Compound	Symmetry	System	Functional	Remark	Result
trigonal yttrium oxysulfide	-	under biaxial strain of -1% in the (11-20) plane	GGA-PBEsol	-	direction-averaged hole mass mh (harmonic mean) 0.975 mₑ
rubidium hydroxide	No. 63	under biaxial strain of -2% in the (001) plane	GGA-PBE	doubtful	direction-averaged hole mass mh (harmonic mean) 2.012 mₑ
calcium titanate	No. 160	-	GGA-PBEsol	-	direction-averaged hole mass mh (harmonic mean) 1.199 mₑ
Cd1 Hg1 Mg1 S3	No. 156	-	GGA-PBEsol	-	direction-averaged hole mass mh (harmonic mean) 0.257 mₑ; Hill shear modulus 17.01 GPa; polycrystalline Young's modulus (Hill) 46.61 GPa; C11 89.50 GPa; C12 49.35 GPa
Ir1 O6 Sr2 V1	No. 87	-	optB88-vdW	doubtful: the gap is so narrow that the bands may be inverted	direction-averaged hole mass mh (harmonic mean) 1.792 mₑ
Ba1 Ca1 O6 Ti2	No. 44	-	GGA-PBEsol	doubtful	direction-averaged hole mass mh (harmonic mean) 1.414 mₑ
Hf2 Pt2 S7 Se1	No. 8	keeping the Hf2Sn2S7Se lattice	r²SCAN	doubtful	direction-averaged hole mass mh (harmonic mean) 1.160 mₑ
Ag2 Br6 Sn1	No. 225	-	PBE+rVV10L	doubtful	direction-averaged hole mass mh (harmonic mean) 1.056 mₑ
Bi1 Cs2 F6 In1	No. 225	-	LDA	-	direction-averaged hole mass mh (harmonic mean) 0.251 mₑ
Li2 Nb1 O6 Sb1	No. 148	+2% strain along the [11-20] axis, no transverse cell relaxation	GGA-PBEsol	doubtful	direction-averaged hole mass mh (harmonic mean) 2.086 mₑ
Al2 Ba1 O6 Zr1	No. 155	-	rev-vdW-DF2	-	direction-averaged hole mass mh (harmonic mean) 1.110 mₑ
Bi3 Sb3 Se2 Te4	No. 156	-	GGA-PBE	doubtful: the gap is so narrow that the bands may be inverted	direction-averaged hole mass mh (harmonic mean) 0.092 mₑ
Ge1 N8 Si2 Sn3	No. 6	under biaxial strain of +1.6% in the (010) plane	PBE+D3(BJ)	doubtful	direction-averaged hole mass mh (harmonic mean) 1.949 mₑ
Ca1 Ge1 Mg1	No. 216	-	GGA-PBEsol	doubtful	direction-averaged hole mass mh (harmonic mean) 1.062 mₑ
antimony selenoiodide	No. 62	+1% strain along the [100] axis, no transverse cell relaxation	PBEsol+D3(BJ)	doubtful	direction-averaged hole mass mh (harmonic mean) 0.614 mₑ
Hf1 S4 Sn1	No. 156	-	r²SCAN+D3(BJ)	-	direction-averaged hole mass mh (harmonic mean) 0.938 mₑ